DFT results

1. Ni₅In₄Sn (Cm): DFT-LDA density of states within about 0.2 eV of the Fermi level 0.690 states/eV per atom
2. SnSiO₄ (C2), under biaxial strain of +3% in the (010) plane, other dimensions fixed: DFT-LDA electron effective mass 0.63 m_e
3. In2GaAlO6 (R3): SevenNet-0+D3(BJ) (machine-learned potential) (remark: without LO-TO splitting) highest zone-center phonon 636 cm-1
4. ZrGe₂SiO₈ (C2/m): DFT (PBEsol) theoretical smallest direct gap 2.271 eV
5. GaBNP (P3m1): DFT (PBEsol) theoretical smallest direct gap 0.438 eV
6. rock-salt VN (Fm-3m): vdW-DF-cx density of states within about 0.2 eV of the Fermi level 0.834 states/eV per atom
7. PbMgSeTe (R3m): DFT (PBE) lowest optical phonon at the zone centre (negative if imaginary) 57.52 cm⁻¹
8. La₂Cr₂In (Pbam): DFT (PBE) lattice constant a 7.208 Å, lattice constant b 7.268 Å, lattice constant c 4.818 Å